Calculated properties

We ran vdW-DF3-opt1 on KNa3C4N4 (Fmm2, #42) (remark: doubtful: the cell and its end members may not have kept one structure) and found that its energy of mixing from NaCN and KCN in the Pmmn structure is 6.941 meV/atom.